Simulation summary

With r²SCAN+rVV10 with HSE06 band edges, we obtain for a hexagonal Ti(10-11) contact to rhombohedral CaSnO3(01-12) (remark: this method failed a lab check: a barrier's change between two metals on one substrate) an n-type Schottky barrier height of 0.527 eV and a p-type Schottky barrier height of 4.28 eV. With r2SCAN, we obtain for NiCuAl3 in P2/m, #10 an energy liberated by reaction with solid Al of 0.02 eV per Al atom and a weight gain in the first step of aluminum uptake of 26.6 %.